{"formula": "amorphous InGaZnO4", "case": "O atom (bonded to 1 In, 2 Ga and 1 Zn; 3.29 Å from the defect) at an O vacancy holding one H (charge -1; as H on metal; the missing O was bonded to 2 In and 1 Ga; nearest metals Ga at 2.1 Å, Ga at 2.3 Å, In at 2.6 Å, In at 2.8 Å and In at 3.5 Å)", "xc": "LAK on r²SCAN geometries", "remark": "such values missed their lab check; a learned potential made the glass; it may ionize in a larger cell; metals trap two of the electrons, and in HSE06 such forms are almost never as stable as charge +1; the sign means little, as η is near 1", "electric quadrupole coupling constant C_Q of the O-17 nucleus [MHz]": -3.59}